HSE06+D3 gives ordered GeGaBiSe$_{0.5}$S$_{0.5}$ (Pm) a mixing energy relative to GeGaBiSe and GeGaBiS in the P3m1 structure of -0.970 meV atom⁻¹.